DFT results

Task: estimate the r2SCAN result for silicon monoselenide (Fm-3m) (remark: doubtful: it includes the strain energy of another functional's geometry).
Answer: energy relative to the Cmc21 structure 484.5 meV/atom

Q: What does PBEsol give for RuIrCu3Al5 (Cm)?
A: The energy of formation is -0.43 eV per atom.

Task: estimate the PBEsol result for Hf4MoIr3 (I4/mmm).
Answer: bulk modulus 217 GPa

Task: estimate the r2SCAN+SOC result for Pd2Pt6In (Imm2) (under biaxial strain of +0.75% in the (100) plane).
Answer: density of states within about 0.2 eV of the Fermi level 0.963 states/eV per atom